Calculated properties

crystal & space group & functional & lattice thermal conductivity along the a axis at 300 K from the Boltzmann transport equation with r2SCAN [W/m·K] & lattice thermal conductivity along the b axis at 300 K (BTE, r2SCAN) [W/m·K] & c-axis lattice thermal conductivity at 300 K from the Boltzmann transport equation with r2SCAN [W/m·K] & mean free path above which phonons carry half of the heat at 300 K (Boltzmann transport, r²SCAN) [nm] & average lattice thermal conductivity κ$_L$ at 300 K without isotope scattering (Boltzmann transport equation, r2SCAN) [W/m·K] & four-phonon scattering fraction for heat-carrying modes at 300 K from the Boltzmann transport equation with r2SCAN [%] \\
\hline
orthorhombic K$_2$MgO$_2$ (potassium magnesium oxide) & Ibam, No. 72 & r2SCAN meta-GGA & 1.64 & 1.21 & 6.08 & 5.2 & 3.00 & 19.0 \\
Ba2InTaO6 & Fm-3m & r2SCAN meta-GGA & 6.65 & 6.65 & 6.65 & 13.9 & 6.69 & 14.0 \\